1. a-SiCN:H with 39 at.% H (modeled as Si$_{36}$N$_{22}$C$_{28}$H$_{54}$), reaction Si-N + CH3OH → Si-OCH3 + H-N of one molecule with one Si-N bond, single site chosen for a low-energy product: bond length 1.79 Å, Si under attack bound to 4 N, departing N bound to 3 Si with angles of 112° and 127° to that bond: r2SCAN+rVV10 (remark: barely checked against measurements; the glass is a bond-switching model; probably about 0.2 eV too low, to judge by coupled cluster on molecules) transition-state energy relative to the gas-phase molecule and pristine glass 3.26 eV, reaction barrier measured from the molecule's most stable state beside the bond 3.80 eV
2. amorphous Si$_3$N$_4$ with 4.3×10¹⁴ cm⁻² NH$_2$ and 4.3×10¹⁴ cm⁻² NH, reaction [C6H4N3]* + Ru(EtCp)2 → EtCp* + [C6H4N3]Ru(EtCp) (Ru(EtCp)2 = bis(ethylcyclopentadienyl)ruthenium) at a full inhibitor layer of benzotriazole (bound by benzotriazole + NH2* → C6H4N3* + NH3; 3.4 per nm²), in-plane cell area 1.16 nm²: rev-vdW-DF2//r2SCAN+rVV10 (remark: not checked against measurements; from a constrained structure, not a true saddle; its edge-sharing tetrahedra may be unusually reactive; one patch of a glass that a learned potential made; the slab has a lower form) transition-state energy relative to the separated reactants 7.91 eV, activation barrier relative to the adsorbed state 8.54 eV
3. clean W(110), reaction Hf(OiPr)4 → C12H27HfO4* + H* (by C-H scission; Hf(OiPr)4 = tetraisopropoxohafnium) at a full inhibitor layer of acetylacetone (enol) (bound by Hacac → C5H7O2* + ½ H2; 2.7 per nm²), in-plane cell area 1.48 nm²: optB88-vdW//r2SCAN+rVV10 (remark: not checked against measurements) transition-state energy relative to the separated reactants 1.25 eV, activation barrier relative to the adsorbed state 2.40 eV, ΔE$_{TS}$, inhibited minus uninhibited surface, each at its best site 4.11 eV, energy of the adsorbed products relative to the separated reactants 0.59 eV
4. amorphous Al$_2$O$_3$ film surface with an areal OH density of 7.2/nm², reaction O-H* + MoCl5 → O-MoCl4* + HCl at a full inhibitor layer of bis(dimethylamino)dimethylsilane (bound by SiMe2(NMe2)2 + H* → SiC4H12N* + C2H7N; 1.8 per nm²), less one molecule per cell,, in-plane cell area 1.11 nm²: r2SCAN+rVV10 (remark: not checked against measurements; one patch of a glass that a learned potential made; the slab has a lower form) transition-state energy relative to the separated reactants -1.22 eV, activation barrier relative to the adsorbed state 0.48 eV, ΔE$_{TS}$, inhibited minus uninhibited surface, each at its best site 0.10 eV, energy of the adsorbed products relative to the separated reactants -2.02 eV, ΔE, separated reactants → separated products -1.60 eV
5. OH-terminated disordered RuO$_2$ layer on Ru(0001) at 3.8 OH/nm², modelling native ruthenium oxide, reaction O-H* + MoOF4 → O-MoOF3* + HF, in-plane cell area 1.57 nm²: rev-vdW-DF2//r2SCAN+rVV10 (remark: r2SCAN+rVV10 missed its lab check on barriers; its electronic state is in doubt; one patch of a glass that a learned potential made) transition-state energy relative to the separated reactants -0.76 eV
6. amorphous SiOCN with 11% H (modelled as Si40O40N18C10H14), reaction Si-N + HCl → Si-Cl + H-N of one molecule with one Si-N bond, lowest found in a search over such bonds: r2SCAN on r2SCAN+rVV10 geometries (remark: barely checked against measurements; the glass is a bond-switching model; probably about 0.2 eV too low, to judge by coupled cluster on molecules; the attacked bond doesn't fully break) transition-state energy relative to the gas-phase molecule and pristine glass -0.22 eV
7. amorphous HfO2 with 6.7 OH per nm², reaction O-H* + HfCp(NMe2)3 → O-Hf(C5H5)(NMe2)2* + HNMe2 (HfCp(NMe2)3 = (cyclopentadienyl)tris(dimethylamido)hafnium) at a full inhibitor layer of 3-hexyne (bound by hexyne + H* → C6H11*; 2.5 per nm²), less one molecule per cell,, 1.19 nm² cell: ωB97M-V//r2SCAN+rVV10 (remark: not checked against measurements; one patch of a glass that a learned potential made) transition-state energy relative to the separated reactants -0.46 eV, activation barrier relative to the adsorbed state 0.77 eV, ΔE$_{TS}$, inhibited minus uninhibited surface, each at its best site 1.34 eV
8. amorphous SiO$_2$ film surface with an areal OH density of 4.1/nm², reaction O-H* + HfCp(NMe2)3 → O-Hf(C5H5)(NMe2)2* + HNMe2 (HfCp(NMe2)3 = (cyclopentadienyl)tris(dimethylamido)hafnium) at a full inhibitor layer of butyl(dimethylamino)dimethylsilane (bound by SiMe2(nBu)(NMe2) + H* → SiC6H15* + C2H7N; 2.1 per nm²), less one molecule per cell,, in-plane cell area 1.45 nm²: r2SCAN+rVV10 (remark: not checked against measurements; an unconfirmed saddle; one patch of a glass that a learned potential made; the slab has a lower form) transition-state energy relative to the separated reactants -0.90 eV, activation barrier relative to the adsorbed state 0.15 eV, ΔE$_{TS}$, inhibited minus uninhibited surface, each at its best site 0.69 eV
9. Si(111) covered by 1 ML H (one per top Si atom), etch step I(g) → I (on the site's own Ge), with the surface's Ge-I parted (the first reaction of I• near the Ge-Si back bond of (*Si)GeI3), 1.15 nm² slab cell: RPBE//r2SCAN+rVV10 (remark: r2SCAN+rVV10 missed its lab check on barriers; a barrierless path may exist; another bond may react more easily; semilocal DFT tends to lower or remove radicals' barriers; without the halogen atom's spin-orbit coupling) transition-state energy relative to the separated reactants 0.57 eV
10. amorphous carbon-doped silicon oxide (SiCOH) with a methyl/Si molar ratio of two thirds (represented by Si$_{27}$C$_{18}$O$_{45}$H$_{54}$), reaction Si-CH3 + H2S → Si-SH + CH4 of one molecule with one Si-CH3 bond, search over bonds of this kind, lowest result: r2SCAN on r2SCAN+rVV10 geometries (remark: barely checked against measurements; the glass is a bond-switching model; probably about 0.2 eV too low, to judge by coupled cluster on molecules) transition-state energy relative to the gas-phase molecule and pristine glass 2.27 eV
11. bare Cu(111), reaction HfCp(NMe2)3 → C11H22HfN3* + H* (by C-H scission; HfCp(NMe2)3 = (cyclopentadienyl)tris(dimethylamido)hafnium) at a full inhibitor layer of hexanethiol (bound by HexSH → C6H13S* + ½ H2; 6.1 per nm²), 1.48 nm² cell: r2SCAN+rVV10 (remark: not checked against measurements; a surface atom is drawn up, over an unknown barrier; from a constrained structure, not a true saddle; its electronic state is in doubt) transition-state energy relative to the separated reactants 4.65 eV, activation barrier relative to the adsorbed state 5.16 eV, ΔE$_{TS}$, inhibited minus uninhibited surface, each at its best site 5.29 eV
12. clean (100)-oriented TiN surface, reaction [C2H3O2]* + MoF6 → F* + [C2H3O2]MoF5* at a full inhibitor layer of acetic acid (bound by AcOH → C2H3O2* + ½ H2; 5.6 per nm²), less one molecule per cell,, in-plane cell area 1.78 nm²: rev-vdW-DF2//r2SCAN+rVV10 (remark: not checked against measurements) transition-state energy relative to the separated reactants -1.09 eV, activation barrier relative to the adsorbed state 1.95 eV
13. bare Ru(0001), reaction C3H8ClSi* + H2O → SiMe3Cl + OH* at a full inhibitor layer of chlorotrimethylsilane (bound by SiMe3Cl → SiC3H8Cl* + ½ H2; 1.9 per nm²), 1.57 nm² cell: RPBE//r2SCAN+rVV10 (remark: r2SCAN+rVV10 missed its lab check on layers' densities and losses; a barrierless path may exist; some of the layer's molecules broke further as it was packed; the reference surface relaxed to a lower form; the surface rearranged as it relaxed) transition-state energy relative to the separated reactants 1.06 eV
14. amorphous TiO$_2$ film surface with an areal OH density of 4.1/nm², reaction O-H* + Ru(PhEt)(Et-chd) → O-Ru(PhEt)(Et-chd·H)* (Ru(PhEt)(Et-chd) = (1-ethyl-1,4-cyclohexadiene)(ethylbenzene)ruthenium), in-plane cell area 1.46 nm²: optB88-vdW//r2SCAN+rVV10 (remark: r2SCAN+rVV10 missed its lab check on barriers; a higher saddle may lie on the way; a lower path may exist; one patch of a glass that a learned potential made; the saddle covers only part of the step) transition-state energy relative to the separated reactants -0.96 eV
15. borosilicate glass (Si$_{30}$B$_8$O$_{72}$ model, Si:B = 15:4), reaction B-O + H2O → B-OH + H-O of one molecule with one B-O bond, search over bonds of this kind, lowest result: r2SCAN+rVV10 (remark: barely checked against measurements; the glass is a bond-switching model; probably about 0.2 eV too low, to judge by coupled cluster on molecules) transition-state energy relative to the gas-phase molecule and pristine glass 0.25 eV
16. CaMgSi$_2$O$_6$ in the amorphous state, reaction Si-O + H2O → Si-OH + H-O of one molecule with one Si-O bond, at one typical 1.68 Å bond of the attacked SiO4 unit, leaving O shared by 2 Si and 1 Ca, its other bonds at 89° and 124° to this one: r2SCAN on r2SCAN+rVV10 geometries (remark: barely checked against measurements; a learned potential made the glass; other bonds change too; probably about 0.2 eV too low, to judge by coupled cluster on molecules; the search is unsure in glasses with a metal; includes a lasting rearrangement of the glass) transition-state energy relative to the gas-phase molecule and pristine glass 1.66 eV